Simulation summary

## Rh3La2Ca2 in R-3m
r2SCAN results
mean Ca Bader volume: 15.9 Å^3
mean La Bader volume: 22.3 Å^3
mean Rh Bader volume: 31.3 Å^3

## ZnAl5 in Cm
r2SCAN results
mean Zn Bader volume: 17.0 Å^3
mean Al Bader volume: 15.6 Å^3

## UCaRb2Se4 in P2/m
r2SCAN+rVV10 results
mean Rb Bader volume: 28.6 Å^3
mean Ca Bader volume: 14.1 Å^3
mean U Bader volume: 21.3 Å^3
mean Se Bader volume: 39.1 Å^3

## AgPt2S3 in P-3m1
r2SCAN results
mean Ag Bader volume: 19.1 Å^3
mean Pt Bader volume: 17.5 Å^3
mean S Bader volume: 19.4 Å^3

## C12H11Cl2MnN5O in Cc
r2SCAN+rVV10 results
mean Mn Bader volume: 12.2 Å^3
mean C Bader volume: 9.4 Å^3
mean O Bader volume: 17.3 Å^3
mean N Bader volume: 14.4 Å^3
mean H Bader volume: 5.7 Å^3
mean Cl Bader volume: 33.7 Å^3

## CoSbP in P21/c
r2SCAN results
mean Co Bader volume: 11.4 Å^3
mean Sb Bader volume: 20.6 Å^3
mean P Bader volume: 16.9 Å^3

## Sr6HoScB6O18 in R-3
r2SCAN results
mean Sr Bader volume: 16.4 Å^3
mean Ho Bader volume: 13.0 Å^3
mean Sc Bader volume: 8.1 Å^3
mean B Bader volume: 1.5 Å^3
mean O Bader volume: 15.1 Å^3

## Th3SnC in Cmcm
r2SCAN results
mean Th Bader volume: 26.8 Å^3
mean Sn Bader volume: 34.4 Å^3
mean C Bader volume: 16.5 Å^3

## W3V8Ta in P3m1
r2SCAN results
mean Ta Bader volume: 16.4 Å^3
mean V Bader volume: 11.8 Å^3
mean W Bader volume: 20.3 Å^3

## Zn4AgTi3 in Pmmm
r2SCAN results
mean Ti Bader volume: 12.2 Å^3
mean Ag Bader volume: 18.4 Å^3
mean Zn Bader volume: 17.2 Å^3

## Ga3Pt4Y2Ge in P-4m2
r2SCAN results
mean Y Bader volume: 15.5 Å^3
mean Pt Bader volume: 23.7 Å^3
mean Ga Bader volume: 13.6 Å^3
mean Ge Bader volume: 15.6 Å^3

## Ga8Fe4Zr in I4/mmm
r2SCAN results
mean Zr Bader volume: 15.4 Å^3
mean Fe Bader volume: 12.6 Å^3
mean Ga Bader volume: 15.0 Å^3

## GaCu2Sr in R-3m
r2SCAN results
mean Sr Bader volume: 21.5 Å^3
mean Cu Bader volume: 19.4 Å^3
mean Ga Bader volume: 22.6 Å^3

## Cu2Cd3Br8 in C2/m
r2SCAN+rVV10 results
mean Cu Bader volume: 15.1 Å^3
mean Cd Bader volume: 16.9 Å^3
mean Br Bader volume: 33.2 Å^3

## MnCoLi4O6 in C2
r2SCAN+U results
mean Li Bader volume: 2.8 Å^3
mean Co Bader volume: 6.6 Å^3
mean Mn Bader volume: 6.5 Å^3
mean O Bader volume: 12.2 Å^3

## Pt2LaSr in P21/m
r2SCAN results
mean Sr Bader volume: 19.5 Å^3
mean La Bader volume: 21.8 Å^3
mean Pt Bader volume: 31.2 Å^3